We ran LDA on copper replacing gold (Cu_Au) (14-fold site) in Ca3Au4Sn (R-3m) (1 of 16 replaced) and found that its DOS within ~0.4 eV of EF is 0.400 states/eV per atom.

We ran HSE06 on the neutral molybdenum vacancy (Vac_Mo) (site 3 of 3) in V2W5Mo5 (C2/m) (36-atom host supercell) and found that its DOS within ~0.4 eV of EF is 0.432 states/eV per atom.

We ran LDA on Ba4Ir2O9 (P-3m1) and found that its DOS within ~0.4 eV of EF is 0.582 states/eV per atom, its spin polarization near EF is -4.85 % and its maximum spin magnetic moment on a single atom is 0.775 μB.

When the neutral nitrogen vacancy (V_N) in HfTi3N (Pmn21) (30-atom host supercell) is calculated with HSE06, the DOS within ~0.4 eV of EF is 0.486 states/eV per atom.

When the neutral arsenic vacancy (V_As) (site 2 of 2) in Y4BiAs2Se (P2/m) (32-atom host supercell) is calculated with HSE06, the DOS within ~0.4 eV of EF is 0.276 states/eV per atom.

We ran WC on Ag substituting for Pt in Pt2In3 (P-3m1) (16.7% Ag) and found that its DOS within ~0.4 eV of EF is 0.274 states/eV per atom.

We ran rVV10 on the neutral sulfur self-interstitial (S_i) in SnPtS2Te2 (Pm) (24-atom host supercell) and found that its DOS within ~0.4 eV of EF is 0.260 states/eV per atom.

We ran r2SCAN+SOC on tin replacing silicon (Sn_Si) (site 1 of 3) in beta′-Mg9Si5 (1 of 10 replaced) (remark: doubtful: the average over energy may be far from the value at the Fermi level itself, and can even change the other way) and found that its DOS within ~0.4 eV of EF is 0.082 states/eV per atom.